Computed values

Formula & System & Method & Remark & Result \\
\hline
the reaction Ta(CH3O)5* + H* → Ta(CH3O)4* + CH3OH* on N-terminated ε-TaN(10-11) & - & RPBE//rev-vdW-DF2 & this method puts whole depositions too far uphill & surface reaction energy ΔE, each adsorbate in its own cell 0.36 eV \\
otherwise clean Si(001)-2×1 & reaction CH3* + H* → CH4(g) (recombinative desorption) at facing atoms of two dimer rows (Si-CH3 and Ge-H), calculated in a cell of 2.36 square nanometers & r²SCAN+rVV10 & not checked against measurements; a bare dimer is flat rather than buckled in some state & E(separated products) − E(initial state) 1.27 eV \\